## a-InZnO (In:Zn = 5:1), O atom (bonded to 3 In and 1 Zn; 3.32 Å from the defect) at interstitial H (charge +1; as a hydroxyl; nearest metals In at 2.7 Å, Zn at 2.7 Å, In at 2.8 Å, In at 2.9 Å and In at 3.2 Å)
DFT (r2SCAN) results
remark: not checked against measurements; a learned potential made the glass; includes a lasting rearrangement of the glass; without the cell's charged background, about 0.2 eV higher per unit of positive charge; with the core hole its sign may differ
initial-state O 1s binding-energy shift (relative to its element's mean in the defect-free film): -0.10 eV
initial-state O 1s binding-energy shift (relative to the same atom without the defect): 0.03 eV

## amorphous In-Ga-Zn oxide (In:Ga:Zn = 1:4:1), O atom (bonded to 2 Ga and 1 Zn; 3.70 Å from the defect) at an O vacancy holding one H (charge +1; as H on metal; the missing O was bonded to 2 Ga and 1 Zn; nearest metals Ga at 1.9 Å, Ga at 1.9 Å, Zn at 2.3 Å, Zn at 3.6 Å and Zn at 3.7 Å)
DFT (r2SCAN) results
remark: not checked against measurements; a learned potential made the glass; without the cell's charged background, about 0.2 eV higher per unit of positive charge; with the core hole its sign may differ
initial-state O 1s binding-energy shift (relative to its element's mean in the defect-free film): -0.15 eV
initial-state O 1s binding-energy shift (relative to the same atom without the defect): 0.01 eV

## amorphous multicomponent oxide with In, Ga and Zn cations in a mole ratio of 4:2:3, O atom (bonded to 2 In and 2 Ga; 3.37 Å from the defect) at an O vacancy with one H 2.2 Å away (charge -1; as H on metal; the missing O was bonded to 2 In and 2 Ga; the metals nearest to the vacant site are In at 1.5 Å, Zn at 1.7 Å, In at 2.3 Å, Ga at 2.8 Å and Ga at 3.7 Å)
DFT (r2SCAN) results
remark: not checked against measurements; a learned potential made the glass; metals trap two of the electrons, and in HSE06 such forms are almost never as stable as charge +1; without the cell's charged background, about 0.2 eV higher per unit of positive charge; with the core hole its sign may differ
initial-state O 1s binding-energy shift (relative to its element's mean in the defect-free film): 0.55 eV
initial-state O 1s binding-energy shift (relative to the same atom without the defect): -0.01 eV

## a-GaZnO (Ga:Zn = 5:1), O atom (bonded to 3 Ga; 3.59 Å from the defect) at interstitial H (charge +1; as a hydroxyl; nearest metals Ga at 2.3 Å, Ga at 2.3 Å, Ga at 2.5 Å, Ga at 3.3 Å and Ga at 3.3 Å)
DFT (r2SCAN) results
remark: not checked against measurements; a learned potential made the glass; without the cell's charged background, about 0.2 eV higher per unit of positive charge; with the core hole its sign may differ
initial-state O 1s binding-energy shift (relative to its element's mean in the defect-free film): 0.74 eV
initial-state O 1s binding-energy shift (relative to the same atom without the defect): 0.02 eV

## a-GaZnO (Ga:Zn = 2:1), O atom (neighbours Ga at 1.87 Å (which has 4 O), Ga at 1.90 Å (4 O), Ga at 1.91 Å (4 O); 2.51 Å from the defect) at an O vacancy (charge 0; the missing O was bonded to 2 Ga and 1 Zn; nearest metals Ga at 1.6 Å, Zn at 1.8 Å, Ga at 2.3 Å, Ga at 2.5 Å and Zn at 3.4 Å)
DFT (r2SCAN) results
remark: not checked against measurements; a learned potential made the glass; with the core hole its sign may differ
initial-state O 1s binding-energy shift (relative to its element's mean in the defect-free film): 0.94 eV
initial-state O 1s binding-energy shift (relative to the same atom without the defect): 0.90 eV

## a-InGaO (In:Ga = 3:1), O atom (of a hydroxyl; neighbours Ga at 2.24 Å (which has 6 O), In at 2.26 Å (5 O), In at 2.28 Å (6 O); H at 0.969 Å; 0.97 Å from the defect) at interstitial H (charge -1; as a hydroxyl; nearest metals Ga at 2.4 Å, In at 2.6 Å, In at 2.7 Å, In at 2.8 Å and In at 2.9 Å)
DFT (r2SCAN) results
remark: not checked against measurements; a learned potential made the glass; metals trap two of the electrons, and in HSE06 such forms are almost never as stable as charge +1; includes a lasting rearrangement of the glass; without the cell's charged background, about 0.2 eV higher per unit of positive charge; with the core hole its sign may differ
initial-state O 1s binding-energy shift (relative to its element's mean in the defect-free film): 0.76 eV
initial-state O 1s binding-energy shift (relative to the same atom without the defect): 1.49 eV

## amorphous Ga2O3, O atom (bonded to 3 Ga; 2.75 Å from the defect) at interstitial H (charge +1; as a hydroxyl; nearest metals Ga at 2.3 Å, Ga at 2.4 Å, Ga at 2.7 Å, Ga at 2.7 Å and Ga at 3.0 Å)
DFT (r2SCAN) results
remark: not checked against measurements; a learned potential made the glass; without the cell's charged background, about 0.2 eV higher per unit of positive charge; with the core hole its sign may differ
initial-state O 1s binding-energy shift (relative to its element's mean in the defect-free film): -0.01 eV
initial-state O 1s binding-energy shift (relative to the same atom without the defect): 0.29 eV

## amorphous multicomponent oxide with In, Ga and Zn cations in a mole ratio of 5:1:3, O atom (bonded to 2 In and 2 Zn; 3.07 Å from the defect) at two interstitial H from a split H2 (charge 0; as one H on metal and a hydroxyl; the metals nearest to either H are Zn at 1.7 Å, Zn at 2.0 Å, In at 2.5 Å, In at 2.6 Å and In at 2.6 Å)
DFT (r2SCAN) results
remark: not checked against measurements; a learned potential made the glass; with the core hole its sign may differ
initial-state O 1s binding-energy shift (relative to its element's mean in the defect-free film): -0.19 eV
initial-state O 1s binding-energy shift (relative to the same atom without the defect): -0.12 eV

## amorphous In-Ga-Zn oxide (In:Ga:Zn = 2:1:2), O atom (bonded to 1 In and 3 Zn; 3.28 Å from the defect) at an O vacancy (charge 0; the missing O was bonded to 1 In, 1 Ga and 1 Zn; nearest metals Ga at 1.7 Å, Zn at 1.8 Å, Zn at 2.6 Å, In at 2.9 Å and Ga at 3.7 Å)
DFT (r2SCAN) results
remark: not checked against measurements; a learned potential made the glass; with the core hole its sign may differ
initial-state O 1s binding-energy shift (relative to its element's mean in the defect-free film): 0.29 eV
initial-state O 1s binding-energy shift (relative to the same atom without the defect): 0.11 eV

## amorphous In2O3, O atom (bonded to 4 In; 3.02 Å from the defect) at interstitial H (charge -1; as a hydroxyl; nearest metals In at 2.3 Å, In at 2.7 Å, In at 2.7 Å, In at 2.8 Å and In at 3.1 Å)
DFT (r2SCAN) results
remark: not checked against measurements; a learned potential made the glass; it may ionize in a larger cell; metals trap two of the electrons, and in HSE06 such forms are almost never as stable as charge +1; includes a lasting rearrangement of the glass; without the cell's charged background, about 0.2 eV higher per unit of positive charge; with the core hole its sign may differ
initial-state O 1s binding-energy shift (relative to its element's mean in the defect-free film): 0.61 eV
initial-state O 1s binding-energy shift (relative to the same atom without the defect): 0.05 eV

## a-InZnO (In:Zn = 1:5), O atom (bonded to 4 Zn; 3.50 Å from the defect) at an O vacancy (charge 0; the missing O was bonded to 4 Zn; nearest metals Zn at 1.7 Å, Zn at 1.7 Å, Zn at 1.8 Å, Zn at 2.4 Å and Zn at 3.2 Å)
DFT (r2SCAN) results
remark: not checked against measurements; a learned potential made the glass; with the core hole its sign may differ
initial-state O 1s binding-energy shift (relative to its element's mean in the defect-free film): -0.16 eV
initial-state O 1s binding-energy shift (relative to the same atom without the defect): -0.16 eV

## amorphous In-Ga-Zn oxide (In:Ga:Zn = 1:3:6), O atom (bonded to 1 Ga and 3 Zn; 2.76 Å from the defect) at an O vacancy (charge 0; the missing O was bonded to 2 Ga and 1 Zn; nearest metals Ga at 1.0 Å, Ga at 2.0 Å, Zn at 2.4 Å, Zn at 3.1 Å and Zn at 3.6 Å)
DFT (r2SCAN) results
remark: not checked against measurements; a learned potential made the glass; with the core hole its sign may differ
initial-state O 1s binding-energy shift (relative to its element's mean in the defect-free film): 0.11 eV
initial-state O 1s binding-energy shift (relative to the same atom without the defect): -0.28 eV

## amorphous InGaZnO4 (cooled at 270 K/ps), O atom (bonded to 2 In and 2 Ga; 3.29 Å from the defect) at an O vacancy holding one H (charge -1; as H on metal; the missing O was bonded to 1 In, 1 Ga and 2 Zn; nearest metals Ga at 1.7 Å, Zn at 1.9 Å, In at 2.1 Å, Zn at 2.2 Å and Zn at 3.4 Å)
DFT (r2SCAN) results
remark: not checked against measurements; a learned potential made the glass; metals trap two of the electrons, and in HSE06 such forms are almost never as stable as charge +1; without the cell's charged background, about 0.2 eV higher per unit of positive charge; with the core hole its sign may differ
initial-state O 1s binding-energy shift (relative to its element's mean in the defect-free film): 0.28 eV
initial-state O 1s binding-energy shift (relative to the same atom without the defect): -0.27 eV

## amorphous multicomponent oxide with In, Ga and Zn cations in a mole ratio of 2:1:3, O atom (neighbours Zn at 1.91 Å (which has 4 O), Zn at 1.93 Å (4 O), Zn at 1.96 Å (4 O); 3.11 Å from the defect) at an O vacancy (charge +2; the missing O was bonded to 2 In and 2 Zn; nearest metals Zn at 1.8 Å, In at 2.6 Å, Zn at 2.6 Å, In at 2.7 Å and In at 3.4 Å)
DFT (r2SCAN) results
remark: not checked against measurements; a learned potential made the glass; includes a lasting rearrangement of the glass; without the cell's charged background, about 0.2 eV higher per unit of positive charge; with the core hole its sign may differ
initial-state O 1s binding-energy shift (relative to its element's mean in the defect-free film): -0.58 eV
initial-state O 1s binding-energy shift (relative to the same atom without the defect): -0.63 eV

## amorphous multicomponent oxide with In, Ga and Zn cations in a mole ratio of 10:1:1, O atom (bonded to 4 In; 3.54 Å from the defect) at interstitial H (charge +1; as a hydroxyl; nearest metals Zn at 2.5 Å, In at 2.7 Å, In at 2.8 Å, In at 2.8 Å and In at 3.4 Å)
DFT (r2SCAN) results
remark: not checked against measurements; a learned potential made the glass; without the cell's charged background, about 0.2 eV higher per unit of positive charge; with the core hole its sign may differ
initial-state O 1s binding-energy shift (relative to its element's mean in the defect-free film): -0.33 eV
initial-state O 1s binding-energy shift (relative to the same atom without the defect): -0.09 eV

## a-InGaO (In:Ga = 1:5), O atom (bonded to 3 Ga; 3.81 Å from the defect) at an O vacancy (charge +2; the missing O was bonded to 2 In and 2 Ga; nearest metals Ga at 1.7 Å, Ga at 2.2 Å, In at 2.5 Å, In at 2.9 Å and Ga at 3.1 Å)
DFT (r2SCAN) results
remark: not checked against measurements; a learned potential made the glass; includes a lasting rearrangement of the glass; without the cell's charged background, about 0.2 eV higher per unit of positive charge; with the core hole its sign may differ
initial-state O 1s binding-energy shift (relative to its element's mean in the defect-free film): 0.26 eV
initial-state O 1s binding-energy shift (relative to the same atom without the defect): 0.45 eV

## a-InGaO (In:Ga = 2:1), O atom (bonded to 3 In and 1 Ga; 3.35 Å from the defect) at an O vacancy (charge 0; the missing O was bonded to 3 In; nearest metals In at 1.6 Å, In at 1.9 Å, In at 2.3 Å, In at 3.3 Å and In at 3.5 Å)
DFT (r2SCAN) results
remark: not checked against measurements; a learned potential made the glass; with the core hole its sign may differ
initial-state O 1s binding-energy shift (relative to its element's mean in the defect-free film): -0.04 eV
initial-state O 1s binding-energy shift (relative to the same atom without the defect): -0.02 eV

## a-InGaO (In:Ga = 1:1), O atom (bonded to 2 In and 1 Ga; 1.54 Å from the defect) at interstitial H (charge -1; as a hydroxyl; nearest metals Ga at 2.4 Å, Ga at 2.6 Å, Ga at 2.6 Å, In at 2.7 Å and In at 3.4 Å)
DFT (r2SCAN) results
remark: not checked against measurements; a learned potential made the glass; metals trap two of the electrons, and in HSE06 such forms are almost never as stable as charge +1; without the cell's charged background, about 0.2 eV higher per unit of positive charge; with the core hole its sign may differ
initial-state O 1s binding-energy shift (relative to its element's mean in the defect-free film): 0.21 eV
initial-state O 1s binding-energy shift (relative to the same atom without the defect): 0.31 eV

## a-InZnO (In:Zn = 1:2), O atom (neighbours Zn at 1.99 Å (which has 4 O), Zn at 2.01 Å (4 O), Zn at 2.05 Å (4 O), In at 2.17 Å (5 O); 2.59 Å from the defect) at an O vacancy (charge +2; the missing O was bonded to 1 In and 3 Zn; nearest metals Zn at 1.9 Å, Zn at 2.3 Å, In at 2.3 Å, Zn at 2.6 Å and Zn at 2.9 Å)
DFT (r2SCAN) results
remark: not checked against measurements; a learned potential made the glass; without the cell's charged background, about 0.2 eV higher per unit of positive charge; with the core hole its sign may differ
initial-state O 1s binding-energy shift (relative to its element's mean in the defect-free film): 0.64 eV
initial-state O 1s binding-energy shift (relative to the same atom without the defect): 0.64 eV

## amorphous multicomponent oxide with In, Ga and Zn cations in a mole ratio of 3:1:1, O atom (bonded to 1 In and 2 Ga; 3.37 Å from the defect) at interstitial H (charge +1; as a hydroxyl; nearest metals In at 2.5 Å, Ga at 2.6 Å, Zn at 2.6 Å, In at 2.6 Å and In at 2.7 Å)
DFT (r2SCAN) results
remark: not checked against measurements; a learned potential made the glass; without the cell's charged background, about 0.2 eV higher per unit of positive charge; with the core hole its sign may differ
initial-state O 1s binding-energy shift (relative to its element's mean in the defect-free film): 0.07 eV
initial-state O 1s binding-energy shift (relative to the same atom without the defect): 0.23 eV

## a-InGaO (In:Ga = 1:2), O atom (bonded to 2 In and 2 Ga; 2.13 Å from the defect) at an O vacancy with one H 3.6 Å away (charge -1; as H on metal; the missing O was bonded to 1 In and 2 Ga; the metals nearest to the vacant site are In at 1.5 Å, Ga at 1.7 Å, In at 2.5 Å, Ga at 3.0 Å and Ga at 3.3 Å)
DFT (r2SCAN) results
remark: not checked against measurements; a learned potential made the glass; metals trap two of the electrons, and in HSE06 such forms are almost never as stable as charge +1; without the cell's charged background, about 0.2 eV higher per unit of positive charge; with the core hole its sign may differ
initial-state O 1s binding-energy shift (relative to its element's mean in the defect-free film): 0.35 eV
initial-state O 1s binding-energy shift (relative to the same atom without the defect): -0.01 eV

## a-GaZnO (Ga:Zn = 1:1), O atom (neighbours Ga at 1.85 Å (which has 4 O), Ga at 1.94 Å (4 O), Ga at 2.00 Å (5 O), Zn at 2.13 Å (4 O); 3.28 Å from the defect) at an O vacancy (charge +2; the missing O was bonded to 2 Ga and 1 Zn; nearest metals Ga at 2.7 Å, Ga at 3.2 Å, Ga at 3.3 Å, Zn at 3.4 Å and Ga at 3.5 Å)
DFT (r2SCAN) results
remark: not checked against measurements; a learned potential made the glass; includes a lasting rearrangement of the glass; without the cell's charged background, about 0.2 eV higher per unit of positive charge; with the core hole its sign may differ
initial-state O 1s binding-energy shift (relative to its element's mean in the defect-free film): 0.99 eV
initial-state O 1s binding-energy shift (relative to the same atom without the defect): -0.25 eV

## a-InZnO (In:Zn = 1:3), O atom (bonded to 1 In and 3 Zn; 3.42 Å from the defect) at interstitial H (charge -1; as a hydroxyl; nearest metals In at 2.5 Å, Zn at 2.5 Å, Zn at 2.6 Å, Zn at 2.6 Å and Zn at 2.7 Å)
DFT (r2SCAN) results
remark: not checked against measurements; a learned potential made the glass; it may ionize in a larger cell; metals trap two of the electrons, and in HSE06 such forms are almost never as stable as charge +1; includes a lasting rearrangement of the glass; without the cell's charged background, about 0.2 eV higher per unit of positive charge; with the core hole its sign may differ
initial-state O 1s binding-energy shift (relative to its element's mean in the defect-free film): 0.03 eV
initial-state O 1s binding-energy shift (relative to the same atom without the defect): -0.07 eV

## amorphous multicomponent oxide with In, Ga and Zn cations in a mole ratio of 1:1:4, O atom (bonded to 1 In and 3 Zn; 2.87 Å from the defect) at interstitial H (charge -1; as a hydroxyl; nearest metals Zn at 2.5 Å, Zn at 2.7 Å, Zn at 2.8 Å, Zn at 2.8 Å and Ga at 3.0 Å)
DFT (r2SCAN) results
remark: not checked against measurements; a learned potential made the glass; metals trap two of the electrons, and in HSE06 such forms are almost never as stable as charge +1; without the cell's charged background, about 0.2 eV higher per unit of positive charge; with the core hole its sign may differ
initial-state O 1s binding-energy shift (relative to its element's mean in the defect-free film): -0.09 eV
initial-state O 1s binding-energy shift (relative to the same atom without the defect): 0.06 eV

## amorphous multicomponent oxide with In, Ga and Zn cations in a mole ratio of 5:1:6, O atom (bonded to 1 In, 1 Ga and 2 Zn; 2.57 Å from the defect) at interstitial H (charge -1; as H on metal; nearest metals In at 1.8 Å, Ga at 2.2 Å, Zn at 2.6 Å, Zn at 2.7 Å and Ga at 2.9 Å)
DFT (r2SCAN) results
remark: not checked against measurements; a learned potential made the glass; usually not the lowest form at this charge; without the cell's charged background, about 0.2 eV higher per unit of positive charge; with the core hole its sign may differ
initial-state O 1s binding-energy shift (relative to its element's mean in the defect-free film): 0.40 eV
initial-state O 1s binding-energy shift (relative to the same atom without the defect): -0.09 eV

## amorphous multicomponent oxide with In, Ga and Zn cations in a mole ratio of 1:1:2, O atom (bonded to 2 In and 1 Ga; 3.33 Å from the defect) at interstitial H (charge -1; as H on metal; nearest metals Zn at 1.7 Å, Zn at 1.8 Å, Zn at 2.8 Å, Zn at 3.0 Å and In at 3.0 Å)
DFT (r2SCAN) results
remark: not checked against measurements; a learned potential made the glass; usually not the lowest form at this charge; without the cell's charged background, about 0.2 eV higher per unit of positive charge; with the core hole its sign may differ
initial-state O 1s binding-energy shift (relative to its element's mean in the defect-free film): -0.02 eV
initial-state O 1s binding-energy shift (relative to the same atom without the defect): 0.01 eV

## amorphous multicomponent oxide with In, Ga and Zn cations in a mole ratio of 3:1:2, O atom (bonded to 1 In and 3 Zn; 3.94 Å from the defect) at an O vacancy holding two H (charge +2; as one H on metal and a hydroxyl; the missing O was bonded to 4 In; nearest metals In at 2.1 Å, In at 2.3 Å, In at 2.3 Å, In at 2.6 Å and Ga at 3.5 Å)
DFT (r2SCAN) results
remark: not checked against measurements; a learned potential made the glass; without the cell's charged background, about 0.2 eV higher per unit of positive charge; with the core hole its sign may differ
initial-state O 1s binding-energy shift (relative to its element's mean in the defect-free film): 0.28 eV
initial-state O 1s binding-energy shift (relative to the same atom without the defect): 0.15 eV

## amorphous multicomponent oxide with In, Ga and Zn cations in a mole ratio of 1:2:1, O atom (neighbours Ga at 1.82 Å (which has 4 O), Ga at 1.86 Å (4 O), In at 2.42 Å (5 O); 2.65 Å from the defect) at an O vacancy holding one H (charge -1; as H on metal; the missing O was bonded to 2 In, 1 Ga and 1 Zn; nearest metals Zn at 1.9 Å, In at 2.3 Å, In at 2.3 Å, Ga at 2.5 Å and In at 3.4 Å)
DFT (r2SCAN) results
remark: not checked against measurements; a learned potential made the glass; it may ionize in a larger cell; metals trap two of the electrons, and in HSE06 such forms are almost never as stable as charge +1; without the cell's charged background, about 0.2 eV higher per unit of positive charge; with the core hole its sign may differ
initial-state O 1s binding-energy shift (relative to its element's mean in the defect-free film): -0.23 eV
initial-state O 1s binding-energy shift (relative to the same atom without the defect): -0.31 eV

## amorphous multicomponent oxide with In, Ga and Zn cations in a mole ratio of 2:3:1, O atom (bonded to 2 In and 1 Ga; 2.62 Å from the defect) at interstitial H (charge -1; as H on metal; nearest metals In at 1.9 Å, In at 2.0 Å, Ga at 2.7 Å, In at 3.1 Å and Zn at 3.2 Å)
DFT (r2SCAN) results
remark: not checked against measurements; a learned potential made the glass; usually not the lowest form at this charge; includes a lasting rearrangement of the glass; without the cell's charged background, about 0.2 eV higher per unit of positive charge; with the core hole its sign may differ
initial-state O 1s binding-energy shift (relative to its element's mean in the defect-free film): -0.15 eV
initial-state O 1s binding-energy shift (relative to the same atom without the defect): -0.22 eV

## amorphous In-Ga-Zn oxide (In:Ga:Zn = 3:2:1), O atom (bonded to 1 In and 2 Ga; 2.35 Å from the defect) at an O vacancy holding one H (charge -1; as H on metal; the missing O was bonded to 1 In, 1 Ga and 2 Zn; nearest metals Ga at 1.8 Å, Zn at 2.1 Å, In at 2.4 Å, Zn at 2.7 Å and Ga at 3.2 Å)
DFT (r2SCAN) results
remark: not checked against measurements; a learned potential made the glass; it may ionize in a larger cell; metals trap two of the electrons, and in HSE06 such forms are almost never as stable as charge +1; without the cell's charged background, about 0.2 eV higher per unit of positive charge; with the core hole its sign may differ
initial-state O 1s binding-energy shift (relative to its element's mean in the defect-free film): 0.26 eV
initial-state O 1s binding-energy shift (relative to the same atom without the defect): 0.16 eV

## a-GaZnO (Ga:Zn = 1:2), O atom (bonded to 1 Ga and 2 Zn; 3.38 Å from the defect) at an O vacancy (charge +2; the missing O was bonded to 4 Zn; nearest metals Zn at 2.4 Å, Zn at 2.5 Å, Zn at 2.7 Å, Zn at 2.8 Å and Zn at 3.2 Å)
DFT (r2SCAN) results
remark: not checked against measurements; a learned potential made the glass; without the cell's charged background, about 0.2 eV higher per unit of positive charge; with the core hole its sign may differ
initial-state O 1s binding-energy shift (relative to its element's mean in the defect-free film): 0.26 eV
initial-state O 1s binding-energy shift (relative to the same atom without the defect): 0.06 eV

## amorphous In-Ga-Zn oxide (In:Ga:Zn = 1:3:2), O atom (neighbours Ga at 1.84 Å (which has 4 O), Ga at 1.90 Å (5 O), In at 2.11 Å (5 O); 2.9 Å from the defect) at an O vacancy (charge +2; the missing O was bonded to 2 Ga and 1 Zn; nearest metals Ga at 1.9 Å, Zn at 2.6 Å, Ga at 2.6 Å, Ga at 3.3 Å and Zn at 3.4 Å)
DFT (r2SCAN) results
remark: not checked against measurements; a learned potential made the glass; without the cell's charged background, about 0.2 eV higher per unit of positive charge; with the core hole its sign may differ
initial-state O 1s binding-energy shift (relative to its element's mean in the defect-free film): 0.10 eV
initial-state O 1s binding-energy shift (relative to the same atom without the defect): -0.42 eV